1. non-crystalline Ga-Zn oxide of metal composition Ga:Zn = 2:1, O atom (bonded to 2 Ga and 1 Zn; 2.97 Å from the defect) at an O vacancy holding one H (charge -1; as H on metal; the missing O was bonded to 3 Ga; nearest metals Ga at 1.2 Å, Ga at 1.8 Å, Ga at 2.8 Å, Ga at 2.9 Å and Zn at 3.5 Å): DFT (r2SCAN) (remark: such values missed their lab check; a learned potential made the glass; metals trap two of the electrons; the sign means little, as η is near 1) oxygen-17 quadrupolar coupling C_Q -3.73 MHz, η (EFG) 0.99
2. amorphous In-Zn oxide (In:Zn = 2:1), O atom (bonded to 3 In and 1 Zn; 2.87 Å from the defect) at interstitial H (charge +1; as a hydroxyl; nearest metals Zn at 2.4 Å, In at 2.5 Å, Zn at 2.5 Å, In at 2.9 Å and Zn at 3.1 Å): HSE06 on r2SCAN geometries (remark: such values missed their lab check; a learned potential made the glass) oxygen-17 quadrupolar coupling C_Q 3.63 MHz
3. amorphous In-Ga-Zn oxide (In:Ga:Zn = 1:3:6), O atom (bonded to 2 Ga and 2 Zn; to 2 Ga and 1 Zn without the defect; 2.85 Å from the defect) at interstitial H (charge -1; as H on metal; nearest metals Zn at 1.6 Å, Zn at 1.9 Å, Zn at 2.7 Å, Ga at 2.9 Å and Zn at 3.3 Å): HSE06 on r2SCAN geometries (remark: such values missed their lab check; a learned potential made the glass; usually not the lowest form at this charge; includes a lasting rearrangement of the glass; the sign means little, as η is near 1) oxygen-17 quadrupolar coupling C_Q 2.96 MHz
4. non-crystalline In-Ga oxide of metal composition In:Ga = 2:1, O atom (bonded to 3 In and 1 Ga; 2.69 Å from the defect) at an O vacancy holding one H (charge -1; as H on metal; the missing O was bonded to 2 In and 1 Ga; nearest metals Ga at 1.8 Å, In at 2.0 Å, In at 2.4 Å, In at 3.4 Å and In at 3.5 Å): LAK on r2SCAN geometries (remark: such values missed their lab check; a learned potential made the glass; it may ionize in a larger cell; metals trap two of the electrons, and in HSE06 such forms are almost never as stable as charge +1; includes a lasting rearrangement of the glass) oxygen-17 quadrupolar coupling C_Q 2.15 MHz
5. amorphous In-Ga-Zn-O (In:Ga:Zn = 3:2:1), O atom (bonded to 2 In, 1 Ga and 1 Zn; 3.53 Å from the defect) at interstitial H (charge +1; as a hydroxyl; nearest metals Ga at 2.4 Å, In at 2.6 Å, Ga at 2.7 Å, Ga at 2.7 Å and In at 3.2 Å): HSE06 on r2SCAN geometries (remark: such values missed their lab check; a learned potential made the glass) oxygen-17 quadrupolar coupling C_Q 3.25 MHz
6. amorphous In-Ga-Zn-O (In:Ga:Zn = 3:1:1), O atom (bonded to 2 In, 1 Ga and 1 Zn; 2.54 Å from the defect) at an O vacancy with one H 2.2 Å away (charge -1; as H on metal; the missing O was bonded to 2 In and 1 Zn; the metals nearest to the vacant site are In at 1.6 Å, Zn at 1.7 Å, In at 2.4 Å, Ga at 3.3 Å and In at 3.5 Å): HSE06 on r2SCAN geometries (remark: such values missed their lab check; a learned potential made the glass; it may ionize in a larger cell; metals trap two of the electrons, and in HSE06 such forms are almost never as stable as charge +1) oxygen-17 quadrupolar coupling C_Q -3.45 MHz
7. amorphous In-Ga-Zn oxide (In:Ga:Zn = 1:4:1), O atom (bonded to 1 In, 2 Ga and 1 Zn; 3.85 Å from the defect) at interstitial H (charge +1; as a hydroxyl; nearest metals Ga at 2.4 Å, Ga at 2.4 Å, Ga at 2.7 Å, In at 3.1 Å and Ga at 3.1 Å): HSE06 on r2SCAN geometries (remark: such values missed their lab check; a learned potential made the glass) oxygen-17 quadrupolar coupling C_Q 2.01 MHz
8. non-crystalline In-Ga oxide of metal composition In:Ga = 1:2, O atom (bonded to 1 In and 2 Ga; 2.38 Å from the defect) at an O vacancy (charge +2; the missing O was bonded to 3 Ga; nearest metals Ga at 1.9 Å, Ga at 2.1 Å, Ga at 2.4 Å, Ga at 3.1 Å and In at 3.3 Å): LAK on r2SCAN geometries (remark: such values missed their lab check; a learned potential made the glass) oxygen-17 quadrupolar coupling C_Q 3.79 MHz
9. amorphous In-Ga-Zn-O (In:Ga:Zn = 2:1:3), O atom (neighbours In at 2.08 Å (which has 5 O), In at 2.09 Å (4 O), In at 2.18 Å (6 O); 2.61 Å from the defect) at an O vacancy (charge 0; the missing O was bonded to 3 In and 1 Zn; nearest metals In at 1.7 Å, Zn at 1.9 Å, In at 2.5 Å, In at 2.6 Å and In at 3.2 Å): DFT (r2SCAN) (remark: such values missed their lab check; a learned potential made the glass; includes a lasting rearrangement of the glass) oxygen-17 quadrupolar coupling C_Q 3.67 MHz, η (EFG) 0.60
10. amorphous In-Ga-Zn-O (In:Ga:Zn = 1:1:4), O atom (bonded to 1 Ga and 2 Zn; to 1 Ga and 3 Zn without the defect; 3.80 Å from the defect) at interstitial H (charge -1; as a hydroxyl; nearest metals Zn at 2.5 Å, Zn at 2.5 Å, In at 2.7 Å, Zn at 2.7 Å and Zn at 2.8 Å): DFT (r2SCAN) (remark: such values missed their lab check; a learned potential made the glass; metals trap two of the electrons, and in HSE06 such forms are almost never as stable as charge +1; includes a lasting rearrangement of the glass) oxygen-17 quadrupolar coupling C_Q -4.62 MHz, η (EFG) 0.37
11. non-crystalline In-Zn oxide of metal composition In:Zn = 1:3, O atom (bonded to 4 Zn; 3.39 Å from the defect) at an O vacancy (charge 0; the missing O was bonded to 4 Zn; nearest metals Zn at 1.6 Å, Zn at 1.8 Å, Zn at 1.9 Å, Zn at 2.1 Å and Zn at 3.5 Å): HSE06 on r2SCAN geometries (remark: such values missed their lab check; a learned potential made the glass) oxygen-17 quadrupolar coupling C_Q -1.21 MHz
12. amorphous In-Ga-Zn-O (In:Ga:Zn = 5:1:6), O atom (bonded to 4 Zn; 2.63 Å from the defect) at interstitial H (charge -1; as H on metal; nearest metals Zn at 1.7 Å, Zn at 1.9 Å, In at 2.3 Å, Zn at 2.5 Å and Zn at 3.1 Å): HSE06 on r2SCAN geometries (remark: such values missed their lab check; a learned potential made the glass; usually not the lowest form at this charge; includes a lasting rearrangement of the glass) oxygen-17 quadrupolar coupling C_Q 1.91 MHz
13. amorphous In-Ga-Zn oxide (In:Ga:Zn = 2:1:2), O atom (bonded to 3 In and 1 Ga; 2.49 Å from the defect) at an O vacancy (charge 0; the missing O was bonded to 2 In and 1 Ga; nearest metals In at 1.5 Å, In at 2.0 Å, Ga at 2.1 Å, Ga at 3.2 Å and Zn at 3.4 Å): LAK on r2SCAN geometries (remark: such values missed their lab check; a learned potential made the glass) oxygen-17 quadrupolar coupling C_Q -2.54 MHz
14. non-crystalline Ga-Zn oxide of metal composition Ga:Zn = 5:1, O atom (bonded to 3 Ga at 1.82 to 2.00 Å), quenched structure 3, no defects: r2SCAN with semicore states (remark: such values missed their lab check; a learned potential made the glass) oxygen-17 quadrupolar coupling C_Q 3.57 MHz
15. non-crystalline In-Ga oxide of metal composition In:Ga = 3:1, O atom (bonded to 3 In and 1 Ga at 1.85 to 2.36 Å), quenched structure 8, no defects: LAK on r2SCAN geometries (remark: such values missed their lab check; a learned potential made the glass) oxygen-17 quadrupolar coupling C_Q -2.51 MHz
16. non-crystalline In-Zn oxide of metal composition In:Zn = 1:5, O atom (bonded to 1 In and 3 Zn; 2.13 Å from the defect) at an O vacancy with one H 4.0 Å away (charge -1; as H on metal; the missing O was bonded to 4 Zn; the metals nearest to the vacant site are In at 1.9 Å, Zn at 2.0 Å, Zn at 2.0 Å, Zn at 2.0 Å and In at 3.2 Å): HSE06 on r2SCAN geometries (remark: such values missed their lab check; a learned potential made the glass; it may ionize in a larger cell; metals trap two of the electrons, and in HSE06 such forms are almost never as stable as charge +1) oxygen-17 quadrupolar coupling C_Q 2.07 MHz
17. amorphous In-Zn oxide (In:Zn = 1:2), O atom (bonded to 1 In and 3 Zn at 1.96 to 2.20 Å), defect-free, quenched sample 4: r2SCAN with semicore states (remark: such values missed their lab check; a learned potential made the glass) oxygen-17 quadrupolar coupling C_Q -2.34 MHz
18. amorphous Ga-Zn oxide (Ga:Zn = 1:1), O atom (bonded to 2 Ga and 1 Zn; 3.61 Å from the defect) at an O vacancy with one H 2.4 Å away (charge -1; as H on metal; the missing O was bonded to 1 Ga and 2 Zn; the metals nearest to the vacant site are Ga at 1.4 Å, Zn at 1.6 Å, Zn at 1.7 Å, Ga at 3.3 Å and Ga at 3.4 Å): LAK on r2SCAN geometries (remark: such values missed their lab check; a learned potential made the glass; metals trap two of the electrons) oxygen-17 quadrupolar coupling C_Q 5.02 MHz
19. non-crystalline In-Ga oxide of metal composition In:Ga = 1:5, O atom (bonded to 3 Ga at 1.82 to 1.90 Å) (the higher in coupling of 2 such), quenched structure 4, no defects: LAK on r2SCAN geometries (remark: such values missed their lab check; a learned potential made the glass) oxygen-17 quadrupolar coupling C_Q 4.60 MHz
20. amorphous InGaZnO₄, O atom (bonded to 1 In, 1 Ga and 2 Zn; 3.46 Å from the defect) at an O vacancy holding one H (charge -1; as H on metal; the missing O was bonded to 2 In and 1 Zn; nearest metals In at 1.8 Å, In at 1.9 Å, Zn at 2.2 Å, Ga at 2.8 Å and Ga at 3.0 Å): DFT (r2SCAN) (remark: such values missed their lab check; a learned potential made the glass; the structure isn't a minimum in HSE06; it may ionize in a larger cell; metals trap two of the electrons, and in HSE06 such forms are almost never as stable as charge +1) oxygen-17 quadrupolar coupling C_Q 2.61 MHz, η (EFG) 0.73
21. amorphous In-Ga-Zn-O (In:Ga:Zn = 4:2:3), O atom (bonded to 3 In; 3.67 Å from the defect) at an O vacancy holding one H (charge -1; as H on metal; the missing O was bonded to 3 In and 1 Zn; nearest metals In at 2.0 Å, In at 2.0 Å, Zn at 2.3 Å, In at 2.7 Å and Zn at 3.2 Å): HSE06 on r2SCAN geometries (remark: such values missed their lab check; a learned potential made the glass; it may ionize in a larger cell; metals trap two of the electrons, and in HSE06 such forms are almost never as stable as charge +1) oxygen-17 quadrupolar coupling C_Q 4.41 MHz
22. amorphous In-Ga-Zn oxide (In:Ga:Zn = 2:3:1), O atom (bonded to 1 In and 2 Ga; 2.68 Å from the defect) at an O vacancy with one H 3.0 Å away (charge -1; as H on metal; the missing O was bonded to 2 Ga and 1 Zn; the metals nearest to the vacant site are Zn at 1.8 Å, In at 2.0 Å, In at 2.5 Å, Ga at 3.3 Å and Ga at 3.5 Å): LAK on r2SCAN geometries (remark: such values missed their lab check; a learned potential made the glass; metals trap two of the electrons, and in HSE06 such forms are almost never as stable as charge +1; includes a lasting rearrangement of the glass) oxygen-17 quadrupolar coupling C_Q 4.83 MHz
23. amorphous In-Ga-Zn-O (In:Ga:Zn = 1:1:2), O atom (bonded to 2 In, 1 Ga and 1 Zn at 1.83 to 2.29 Å), quenched structure 8, no defects: r2SCAN with semicore states (remark: such values missed their lab check; a learned potential made the glass) oxygen-17 quadrupolar coupling C_Q 2.49 MHz
24. amorphous Ga₂O₃, O atom (bonded to 3 Ga; 2.88 Å from the defect) at an O vacancy holding two H (charge +2; as one H on metal and a hydroxyl; the missing O was bonded to 3 Ga; nearest metals Ga at 1.8 Å, Ga at 1.8 Å, Ga at 2.3 Å, Ga at 2.9 Å and Ga at 3.3 Å): DFT (r2SCAN) (remark: such values missed their lab check; a learned potential made the glass) oxygen-17 quadrupolar coupling C_Q 6.19 MHz, η (EFG) 0.46
25. amorphous In-Ga-Zn oxide (In:Ga:Zn = 10:1:1), O atom (bonded to 2 In and 2 Zn; 3.53 Å from the defect) at an O vacancy with one H 2.1 Å away (charge -1; as H on metal; the missing O was bonded to 3 In and 1 Zn; the metals nearest to the vacant site are In at 1.6 Å, In at 1.8 Å, Zn at 2.4 Å, In at 2.8 Å and In at 3.5 Å): HSE06 on r2SCAN geometries (remark: such values missed their lab check; a learned potential made the glass; it may ionize in a larger cell; metals trap two of the electrons, and in HSE06 such forms are almost never as stable as charge +1) oxygen-17 quadrupolar coupling C_Q 1.28 MHz
26. non-crystalline In-Zn oxide of metal composition In:Zn = 5:1, O atom (neighbours Zn at 2.11 Å (which has 5 O), Zn at 2.16 Å (4 O), In at 2.17 Å (5 O), In at 2.18 Å (3 O); 2.62 Å from the defect) at an O vacancy (charge 0; the missing O was bonded to 2 In and 1 Zn; nearest metals In at 1.2 Å, In at 2.1 Å, Zn at 2.2 Å, Zn at 3.1 Å and In at 3.4 Å): HSE06 on r2SCAN geometries (remark: such values missed their lab check; a learned potential made the glass) oxygen-17 quadrupolar coupling C_Q -4.94 MHz, η (EFG) 0.04
27. amorphous Ga-Zn oxide (Ga:Zn = 1:2), O atom (bonded to 1 Ga and 3 Zn; 2.90 Å from the defect) at interstitial H (charge -1; as a hydroxyl; nearest metals Zn at 2.4 Å, Zn at 2.4 Å, Ga at 2.5 Å, Zn at 2.9 Å and Zn at 3.1 Å): LAK on r2SCAN geometries (remark: such values missed their lab check; a learned potential made the glass; metals trap two of the electrons, and in HSE06 such forms are almost never as stable as charge +1; includes a lasting rearrangement of the glass; the sign means little, as η is near 1) oxygen-17 quadrupolar coupling C_Q -2.95 MHz
28. non-crystalline In-Zn oxide of metal composition In:Zn = 1:1, O atom (bonded to 3 In and 1 Zn; 2.55 Å from the defect) at an O vacancy (charge 0; the missing O was bonded to 1 In and 2 Zn; nearest metals Zn at 1.7 Å, In at 1.8 Å, Zn at 2.3 Å, Zn at 3.4 Å and Zn at 3.5 Å): DFT (r2SCAN) (remark: such values missed their lab check; a learned potential made the glass; the structure isn't a minimum in HSE06) oxygen-17 quadrupolar coupling C_Q -3.59 MHz, η (EFG) 0.53
29. non-crystalline Ga-Zn oxide of metal composition Ga:Zn = 1:5, O atom (bonded to 2 Ga and 1 Zn; 3.52 Å from the defect) at an O vacancy holding one H (charge +1; as H on metal; the missing O was bonded to 1 Ga and 3 Zn; nearest metals Ga at 1.8 Å, Zn at 2.1 Å, Zn at 2.6 Å, Zn at 2.8 Å and Ga at 3.2 Å): HSE06 on r2SCAN geometries (remark: such values missed their lab check; a learned potential made the glass) oxygen-17 quadrupolar coupling C_Q 5.75 MHz
30. amorphous In-Ga-Zn-O (In:Ga:Zn = 1:3:2), O atom (bonded to 1 In and 2 Ga at 1.83 to 2.09 Å), quenched structure 6, no defects: LAK on r2SCAN geometries (remark: such values missed their lab check; a learned potential made the glass) oxygen-17 quadrupolar coupling C_Q 4.85 MHz